At the transition-state theory on HSE06-D3(BJ)//r²SCAN+rVV10 level, the reaction Ru(tmm)(CO)3 → Ru(tmm)(CO)2* + CO (Ru(tmm)(CO)3 = tricarbonyl(trimethylenemethane)ruthenium) at a full inhibitor layer of butanoic acid (bound by nPrCOOH + OH* → C4H7O2* + H2O; 3.4 per nm²), less one molecule per cell, on a-SiO2 with a surface OH coverage of 4.1 per nm² (1.45 nm² cell, gas at 10 Pa) (remark: not checked against measurements; an unconfirmed saddle; one patch of a glass that a learned potential made; the slab has a lower form; with estimated vibrations) shows a log10 of the rate constant of the reaction from the adsorbed state in s⁻¹ (250 °C) of -3.8. At the transition-state theory on HSE06-D3(BJ)//r²SCAN+rVV10 level, the reaction [C2F3O2]* + HfCl4 → Cl* + [C2F3O2]HfCl3 at a full inhibitor layer of CF3COOH (bound by CF3COOH + NH2* → C2O2F3* + NH3; 3.4 per nm²) on a-Si3N4 slab terminated by NH2 (4.3 nm⁻²) and NH (4.3 nm⁻²) (1.16 nm² cell, gas at 10 Pa) (remark: not checked against measurements; its edge-sharing tetrahedra may be unusually reactive; one patch of a glass that a learned potential made; the slab has a lower form; with estimated vibrations) shows a log10 of the rate constant of the reaction from the adsorbed state in s⁻¹ (250 °C) of -6.8.